Computed values

Zn8SnSi7Sb4As12 (P1) by r2SCANh → net magnetization 0.00 μ_B/atom
BaNiO6Te (P312, no. 149) by r2SCAN+U → net magnetization 0.00 μ_B/atom
Mg8O16V5 (C2/m, no. 12) by r2SCAN+U (remark: the magnetic order is undecided) → net magnetization 0.10 μ_B/atom
Ge4MnO12Tm2 (Cmme, no. 67) by r2SCAN+U (remark: 4f moments left out; the magnetic order is undecided) → net magnetization 0.00 μ_B/atom